Calculated properties

HSE03 gives h-TiAl2 ((100) in-plane biaxial strain of -3%) (remark: without LO-TO splitting) a highest-frequency Γ mode without LO–TO splitting of 389 cm-1.